Computed values

CaNiRhGa2 (I-4m2) by r²SCAN → orbital-resolved DOS at E$_{F}$ for Ca 3d (eV⁻¹ per Ca atom) 0.33, orbital-resolved DOS at E$_{F}$ for Ni 3d (eV⁻¹ per Ni atom) 0.29, orbital-resolved DOS at E$_{F}$ for Rh 4d (eV⁻¹ per Rh atom) 0.38, orbital-resolved DOS at E$_{F}$ for Ga 4s (eV⁻¹ per Ga atom) 0.056, orbital-resolved DOS at E$_{F}$ for Ga 4p (eV⁻¹ per Ga atom) 0.37